When Au2WS4 (P-42m) (-3% uniaxial strain along [110]) is calculated with PBE+D3(BJ), the mean transverse strain is 1.121 %.

We ran DFT (PBE) on MoNbN₂ (P-3m1) (uniaxial strain ∥ [0001]: +3%) and found that its mean transverse strain is -0.662 %.

When Sn2GeSi (R3m) (-2% uniaxial strain along [0001]) is calculated with DFT-LDA, the mean transverse strain is 0.599 %.

When SrAgAs (P63/mmc) (-2.4% uniaxial strain along [1-100]) is calculated with DFT-LDA, the mean transverse strain is 0.794 %.

We ran DFT (PBE) on Ga3NO3 (R-3m) (+1% uniaxial strain along [11-20]) and found that its mean transverse strain is -0.267 %.

We ran DFT (PBE) on rhombohedral TiBaO₃ (R3m) (uniaxial strain ∥ [0001]: +1%) and found that its mean transverse strain is -0.080 %.

We ran DFT (PBEsol) on tetragonal WSrO₄ (uniaxial strain ∥ [001]: +1.2%) and found that its mean transverse strain is -0.275 %.

When GeSiS4 (I-4) (+3% uniaxial strain along [001]) is calculated with DFT (PBE), the mean transverse strain is -1.526 %.